r2SCAN+rVV10 predicts that monoclinic HfO2 (P21/c) (+3% biaxial strain relative to the polar phase's (111) plane, lowest-energy orientation for this phase) (remark: not checked against measurements) has a ⟨ε^S⟩, static relative permittivity of 18.6, a static ε_zz at fixed strain, z along the film normal, the long axis at about 55° and the twofold axis at about 55° to z, and z within the obtuse angle of 18.9, a mean high-frequency relative permittivity of 4.69, a smallest principal value of ε_r^S (static) of 15.1, an intermediate principal value of the clamped static dielectric tensor of 19.4 and a largest eigenvalue of the static dielectric tensor at fixed strain of 21.1. GGA-PBEsol gives monoclinic HfO2 (P21/c) alloyed with Ce at 6.25% of the metal sites (lattice-matched to the polar phase's (111) plane under +2% biaxial strain, own minimum-energy orientation, cation disorder from a single Hf30Ce2O64 SQS) (remark: not checked against measurements) a ⟨ε^S⟩, static relative permittivity of 20.4, a static ε_zz at fixed strain, z along the film normal, the long axis at about 55° and the twofold axis at about 55° to z, and z within the obtuse angle of 21.3, a mean high-frequency relative permittivity of 5.29, a smallest principal value of ε_r^S (static) of 17.2, an intermediate principal value of the clamped static dielectric tensor of 21.5 and a largest eigenvalue of the static dielectric tensor at fixed strain of 22.6. r2SCAN+rVV10 gives Sn-doped polar orthorhombic (Pca2_1) HfO2 with Sn on 6.25% of the cation sites and uncompensated vacancies on 3.12% of the O sites (zero stress, one Hf30Sn2O62 special quasirandom structure (SQS)) (remark: not checked against measurements) a ⟨ε^S⟩, static relative permittivity of 22.0, a mean high-frequency relative permittivity of 4.92, a static dielectric tensor component ε_11 at fixed strain, with 1 along the long axis a of 19.9, a static dielectric constant along b at fixed strain of 23.3 and a low-frequency dielectric constant along [001], the polar axis, at constant strain of 22.8. r2SCAN+rVV10 predicts that Mg-substituted polar orthorhombic ZrO2 with Mg on 6.25% of cation sites and 3.12% of the O sites vacant to compensate it ((001) film, +2% biaxial strain, one Zr30Mg2O62 SQS) (remark: not checked against measurements; linear only in small fields) has a ⟨ε^S⟩, static relative permittivity of 30.2, an out-of-plane static dielectric constant at fixed strain of 38.8, a static dielectric tensor component ε_11 at fixed strain, with 1 along the long axis a of 21.5, a static dielectric constant along b at fixed strain of 30.4 and a low-frequency dielectric constant along [001], the polar axis, at constant strain of 38.8. r²SCAN gives tetragonal P42/nmc ZrO2 with Ga and Ta substituting 6.25% and 6.25% of the cations, respectively (zero stress, one Zr28Ga2Ta2O64 special quasirandom structure (SQS)) (remark: the same calculation in r2SCAN+rVV10 missed its lab check; the tetragonal cell is distorted, and is tetragonal only on average; the cell is held, and may deform if free) a ⟨ε^S⟩, static relative permittivity of 52.5, a smallest principal value of ε_r^S (static) of 17.9, an intermediate principal value of the clamped static dielectric tensor of 56.0 and a largest eigenvalue of the static dielectric tensor at fixed strain of 83.7. r2SCAN+rVV10 predicts that polar orthorhombic (Pca21) HfO2 with La on 3.12% of the cation sites and Ta on 3.12% of the cation sites (stress-free, one quasi-random Hf30LaTaO64 cell) has a ⟨ε^S⟩, static relative permittivity of 21.9, a static dielectric tensor component ε_11 at fixed strain, with 1 along the long axis a of 19.4, a static dielectric constant along b at fixed strain of 23.9 and a low-frequency dielectric constant along [001], the polar axis, at constant strain of 22.3. GGA-PBEsol predicts that Ga-substituted polar orthorhombic Hf0.5Zr0.5O2 with Ga on 6.25% of cation sites and 1.56% of the O sites vacant to compensate it ((001) film, -1% biaxial strain, one Hf15Zr15Ga2O63 SQS) (remark: not checked against measurements) has a ⟨ε^S⟩, static relative permittivity of 25.0, an out-of-plane static dielectric constant at fixed strain of 28.8, a mean high-frequency relative permittivity of 5.27, a static dielectric tensor component ε_11 at fixed strain, with 1 along the long axis a of 20.9, a static dielectric constant along b at fixed strain of 25.5 and a low-frequency dielectric constant along [001], the polar axis, at constant strain of 28.8. r2SCAN+rVV10 predicts that Mn-substituted polar orthorhombic Hf0.5Zr0.5O2 with Mn on 6.25% of cation sites and 3.12% of the O sites vacant to compensate it (zero stress, one Hf15Zr15Mn2O62 special quasirandom structure (SQS)) has a ⟨ε^S⟩, static relative permittivity of 22.6, a static dielectric tensor component ε_11 at fixed strain, with 1 along the long axis a of 19.7, a static dielectric constant along b at fixed strain of 23.3 and a low-frequency dielectric constant along [001], the polar axis, at constant strain of 24.9. r2SCAN+rVV10 predicts that sub-stoichiometric tetragonal ZrO2 (P42/nmc) with 4.69% uncompensated vacancies on O sites (Zr32O61 periodic cell, no epitaxial constraint, relaxed lattice) (remark: this method missed its lab check) has a ⟨ε^S⟩, static relative permittivity of 46.3, a smallest principal value of ε_r^S (static) of 18.9, an intermediate principal value of the clamped static dielectric tensor of 57.7 and a largest eigenvalue of the static dielectric tensor at fixed strain of 62.3. GGA-PBEsol gives magnesium-doped tetragonal ZrO2 (space group P42/nmc) with Mg on 3.12% of its cation sites and compensating vacancies on 1.56% of its O sites (lattice-matched to the polar phase's (111) plane under +3% biaxial strain, own minimum-energy orientation, cation disorder from a single Zr31MgO63 SQS) (remark: the same calculation in r2SCAN+rVV10 missed its lab check; the tetragonal cell is distorted, and is tetragonal only on average) a ⟨ε^S⟩, static relative permittivity of 34.7, a clamped out-of-plane static dielectric constant, with the fourfold axis tilted about 55° from the normal of 26.5, a smallest principal value of ε_r^S (static) of 21.4, an intermediate principal value of the clamped static dielectric tensor of 30.6 and a largest eigenvalue of the static dielectric tensor at fixed strain of 52.1. DFT-LDA gives rutile TiO2 ((100) film at -3% biaxial strain, space group Pnnm, the ideal rutile cell's axes, single domain at 0 K and fixed strain) (remark: the same calculation in r2SCAN+rVV10 missed its lab check; undoped rutile TiO2 comes out much too soft) a mean static relative permittivity of 135, an out-of-plane static dielectric constant of 165, a static dielectric constant ε_0 in the a direction of 165, a total (electronic + ionic) dielectric constant along b of 90.2 and a static permittivity ε_c of 151. DFT-LDA predicts that tetragonal (P42/nmc) Hf0.5Zr0.5O2 with Nd on 18.8% of the cation sites and compensating vacancies on 4.69% of the O sites (stress-free, one quasi-random Hf13Zr13Nd6O61 cell) (remark: the same calculation in r2SCAN+rVV10 missed its lab check; the tetragonal cell is distorted, and is tetragonal only on average; the cell is held, and may deform if free; nearer to cubic than to tetragonal) has a ⟨ε^S⟩, static relative permittivity of 27.0, a smallest principal value of ε_r^S (static) of 24.8, an intermediate principal value of the clamped static dielectric tensor of 27.2 and a largest eigenvalue of the static dielectric tensor at fixed strain of 29.0. HSE gives Ge-doped m-Hf0.5Zr0.5O2 (space group P21/c), 3.12 cat.% Ge, with uncompensated O vacancies at 1.56% of O sites (zero stress, one Zr16Hf15GeO63 special quasirandom structure (SQS)) (remark: not checked against measurements) a ⟨ε^S⟩, static relative permittivity of 18.1, a mean high-frequency relative permittivity of 4.43, a smallest principal value of ε_r^S (static) of 15.6, an intermediate principal value of the clamped static dielectric tensor of 18.8 and a largest eigenvalue of the static dielectric tensor at fixed strain of 20.1. r2SCAN+rVV10 with PBEsol's Born charges and ε∞ gives Ruddlesden-Popper-type Ca2TiO4 ((001) epilayer, in-plane strain +2%, space group P42/ncm, Ruddlesden-Popper prototype axes a ≤ b, monodomain, strain clamped, T = 0 K) (remark: this method missed its lab check) a mean static relative permittivity of 69.0, an out-of-plane static dielectric constant of 17.8, a static dielectric constant ε_0 in the a direction of 94.6, a total (electronic + ionic) dielectric constant along b of 94.6 and a static permittivity ε_c of 17.8. DFT-LDA gives perovskite BaTiO3 with 2 Nb substituting for Ti and 1 Ba vacancy per 8 formula units (clamped single-domain crystal at 0 K, lowest-energy atomic arrangement found, optimized at zero stress, space group Cm, referred to pseudocubic axes a ≤ b ≤ c) (remark: the same calculation in r2SCAN+rVV10 missed its lab check; the cell is polar, so this may be a frozen ferroelectric's response) a mean static relative permittivity of 113, a static dielectric constant ε_0 in the a direction of 129, a total (electronic + ionic) dielectric constant along b of 129 and a static permittivity ε_c of 82.0. r²SCAN gives tetragonal (P42/nmc) Hf0.5Zr0.5O2 with Sc on 6.25% of the cation sites, compensating vacancies on 1.56% of the O sites and uncompensated vacancies on 1.56% of the O sites (stress-free, one quasi-random Hf15Zr15Sc2O62 cell) (remark: the same calculation in r2SCAN+rVV10 missed its lab check; the tetragonal cell is distorted, and is tetragonal only on average; linear only in small fields) a ⟨ε^S⟩, static relative permittivity of 45.2, a smallest principal value of ε_r^S (static) of 19.8, an intermediate principal value of the clamped static dielectric tensor of 49.9 and a largest eigenvalue of the static dielectric tensor at fixed strain of 66.0. DFT-LDA gives P21/c Hf0.5Zr0.5O2 with 12.5% of the cations replaced by Ga, charge-balanced by O vacancies at 3.12% site concentration (lattice-matched to the polar phase's (111) plane under -2% biaxial strain, own minimum-energy orientation, cation disorder from a single Hf14Zr14Ga4O62 SQS) (remark: not checked against measurements; the monoclinic phase is strongly distorted) a ⟨ε^S⟩, static relative permittivity of 20.3, a low-frequency clamped dielectric constant normal to the film, long axis at about 55° and twofold axis at about 55° to the normal, normal within its acute angle of 20.2, a mean high-frequency relative permittivity of 5.01, a smallest principal value of ε_r^S (static) of 16.5, an intermediate principal value of the clamped static dielectric tensor of 19.9 and a largest eigenvalue of the static dielectric tensor at fixed strain of 24.6. HSE gives tetragonal P42/nmc ZrO2 with Ga and Nb substituting 12.5% and 12.5% of the cations, respectively (zero stress, one Zr24Ga4Nb4O64 special quasirandom structure (SQS)) (remark: the same calculation in r2SCAN+rVV10 missed its lab check; the tetragonal cell is distorted, and is tetragonal only on average; the cell is held, and may deform if free; linear only in small fields) a ⟨ε^S⟩, static relative permittivity of 44.9, a smallest principal value of ε_r^S (static) of 18.7, an intermediate principal value of the clamped static dielectric tensor of 55.8 and a largest eigenvalue of the static dielectric tensor at fixed strain of 60.2. GGA-PBEsol gives polar orthorhombic (Pca21) Hf0.5Zr0.5O2 with Al on 6.25% of the cation sites and W on 3.12% of the cation sites (zero stress, one Zr15Hf14Al2WO64 special quasirandom structure (SQS)) a ⟨ε^S⟩, static relative permittivity of 25.5, a static dielectric tensor component ε_11 at fixed strain, with 1 along the long axis a of 20.9, a static dielectric constant along b at fixed strain of 28.2 and a low-frequency dielectric constant along [001], the polar axis, at constant strain of 27.5. GGA-PBEsol gives the polar Pca2₁ phase of HfO2 with 12.5 cat.% Sn (zero stress, one Hf28Sn4O64 special quasirandom structure (SQS)) a ⟨ε^S⟩, static relative permittivity of 22.3, a static dielectric tensor component ε_11 at fixed strain, with 1 along the long axis a of 19.3, a static dielectric constant along b at fixed strain of 24.2 and a low-frequency dielectric constant along [001], the polar axis, at constant strain of 23.4. HSE gives P21/c Hf0.5Zr0.5O2 with 6.25% of the cations replaced by Ni, charge-balanced by O vacancies at 3.12% site concentration (zero stress, one Hf15Zr15Ni2O62 special quasirandom structure (SQS)) a ⟨ε^S⟩, static relative permittivity of 17.4, a smallest principal value of ε_r^S (static) of 14.9, an intermediate principal value of the clamped static dielectric tensor of 18.1 and a largest eigenvalue of the static dielectric tensor at fixed strain of 19.2. r2SCAN+rVV10 with PBEsol's Born charges and ε∞ gives Sc/Cl co-substituted rutile TiO2 (1 Ti-site Sc and 1 O-site Cl per 8 f.u.) (single-domain Cm phase, lowest-energy configuration sampled, clamped at its stress-free lattice, 0 K, parent rutile axes ordered a ≤ b) (remark: this method missed its lab check; the cell is polar, so this may be a frozen ferroelectric's response; undoped rutile TiO2 comes out much too soft) a mean static relative permittivity of 88.2, a static dielectric constant ε_0 in the a direction of 113, a total (electronic + ionic) dielectric constant along b of 95.0 and a static permittivity ε_c of 56.4. HSE gives Gd-substituted polar orthorhombic HfO2 with Gd on 12.5% of cation sites and 3.12% of the O sites vacant to compensate it (zero stress, one Hf28Gd4O62 special quasirandom structure (SQS)) a ⟨ε^S⟩, static relative permittivity of 21.9, a static dielectric tensor component ε_11 at fixed strain, with 1 along the long axis a of 19.0, a static dielectric constant along b at fixed strain of 22.3 and a low-frequency dielectric constant along [001], the polar axis, at constant strain of 24.4. r2SCAN+rVV10 with PBEsol's Born charges and ε∞ predicts that rutile TiO2 with 1 Ce for Ti in 8 formula units (stress-free, space group Cm, the ideal rutile cell's axes a ≤ b, single domain at 0 K and fixed strain) (remark: this method missed its lab check; functionals disagree on how polar it is; the cell is polar, so this may be a frozen ferroelectric's response; its symmetry isn't settled; undoped rutile TiO2 comes out much too soft) has a mean static relative permittivity of 131, a static dielectric constant ε_0 in the a direction of 104, a total (electronic + ionic) dielectric constant along b of 104 and a static permittivity ε_c of 185. DFT-LDA gives a rutile TiO2 supercell (8 formula units) with 1 Mg and 1 W substituting for Ti atoms (most stable configuration found, fully relaxed cell, P1 symmetry, parent rutile axes a ≤ b, monodomain response at 0 K and fixed strain) (remark: the same calculation in r2SCAN+rVV10 missed its lab check; a very soft mode makes the permittivity uncertain along one axis; the cell is polar, so this may be a frozen ferroelectric's response; undoped rutile TiO2 comes out much too soft) a mean static relative permittivity of 234, a static dielectric constant ε_0 in the a direction of 282, a total (electronic + ionic) dielectric constant along b of 338 and a static permittivity ε_c of 81.4. r²SCAN gives P21/c ZrO2 with 12.5% of the cations replaced by Fe, charge-balanced by O vacancies at 3.12% site concentration (zero stress, one Zr28Fe4O62 special quasirandom structure (SQS)) a ⟨ε^S⟩, static relative permittivity of 21.5, a smallest principal value of ε_r^S (static) of 18.0, an intermediate principal value of the clamped static dielectric tensor of 22.5 and a largest eigenvalue of the static dielectric tensor at fixed strain of 23.9. r2SCAN+rVV10 gives tetragonal (P42/nmc) Hf0.5Zr0.5O2 with uncompensated vacancies on 4.69% of the O sites (stress-free, one quasi-random Hf16Zr16O61 cell) (remark: this method missed its lab check) a ⟨ε^S⟩, static relative permittivity of 57.4, a smallest principal value of ε_r^S (static) of 18.3, an intermediate principal value of the clamped static dielectric tensor of 70.2 and a largest eigenvalue of the static dielectric tensor at fixed strain of 83.8. GGA-PBEsol gives (La, H) co-doped rutile TiO2 (1 Ti-site La and 1 interstitial H in 16 f.u.) (most stable configuration found, fully relaxed cell, P1 symmetry, parent rutile axes a ≤ b, monodomain response at 0 K and fixed strain) (remark: the same calculation in r2SCAN+rVV10 missed its lab check; the rutile cell is partly reconstructed; the rutile cell can't hold a distortion that may lower it; the cell is polar, so this may be a frozen ferroelectric's response; undoped rutile TiO2 comes out much too soft) a mean static relative permittivity of 217, a static dielectric constant ε_0 in the a direction of 131, a total (electronic + ionic) dielectric constant along b of 189 and a static permittivity ε_c of 333. DFT-LDA gives P21/c ZrO2 with 3.12% of the cations replaced by Pb, charge-balanced by O vacancies at 1.56% site concentration (zero stress, one Zr31PbO63 special quasirandom structure (SQS)) a ⟨ε^S⟩, static relative permittivity of 20.1, a smallest principal value of ε_r^S (static) of 16.5, an intermediate principal value of the clamped static dielectric tensor of 21.1 and a largest eigenvalue of the static dielectric tensor at fixed strain of 22.6. DFT-LDA gives P21/c ZrO2 with 12.5% of the cations replaced by La, charge-balanced by O vacancies at 3.12% site concentration (lattice-matched to the polar phase's (001) plane under +2% biaxial strain, own minimum-energy orientation, cation disorder from a single Zr28La4O62 SQS) (remark: not checked against measurements) a ⟨ε^S⟩, static relative permittivity of 20.3, a strain-clamped static permittivity along the film normal, with both the long axis and the twofold axis in the plane of the film of 22.6, a mean high-frequency relative permittivity of 5.18, a smallest principal value of ε_r^S (static) of 17.7, an intermediate principal value of the clamped static dielectric tensor of 20.7 and a largest eigenvalue of the static dielectric tensor at fixed strain of 22.6. GGA-PBEsol gives barium-doped tetragonal HfO2 (space group P42/nmc) with Ba on 3.12% of its cation sites and compensating vacancies on 1.56% of its O sites (lattice-matched to the polar phase's (111) plane under +1% biaxial strain, own minimum-energy orientation, cation disorder from a single Hf31BaO63 SQS) (remark: the same calculation in r2SCAN+rVV10 missed its lab check; the tetragonal cell is distorted, and is tetragonal only on average) a ⟨ε^S⟩, static relative permittivity of 34.0, a clamped out-of-plane static dielectric constant, with the fourfold axis tilted about 55° from the normal of 28.6, a smallest principal value of ε_r^S (static) of 28.0, an intermediate principal value of the clamped static dielectric tensor of 30.2 and a largest eigenvalue of the static dielectric tensor at fixed strain of 44.0. r²SCAN gives Co-substituted polar orthorhombic Hf0.5Zr0.5O2 with Co on 9.38% of cation sites and 4.69% of the O sites vacant to compensate it (zero stress, one Zr15Hf14Co3O61 special quasirandom structure (SQS)) a ⟨ε^S⟩, static relative permittivity of 24.9, a static dielectric tensor component ε_11 at fixed strain, with 1 along the long axis a of 20.5, a static dielectric constant along b at fixed strain of 25.3 and a low-frequency dielectric constant along [001], the polar axis, at constant strain of 28.9.